Computed values

At the RPBE ΔSCF on r²SCAN+rVV10 geometries level, a surface Ru atom (bonded to 6 Al and 4 Ru, and to Cl of the adsorbate; 0.1 Å above the adsorbate-free surface's top heavy atom; one of 4 alike) beside intact adsorbed WCl6 on bare RuAl(110) (coverage 1.00 per nm²) (remark: its lab check passed, but had no case like this; at best metastable, as a reacted form is lower) shows a Ru 3d5/2 chemical shift referenced to the substrate's own Ru 3d5/2 line of -0.08 eV.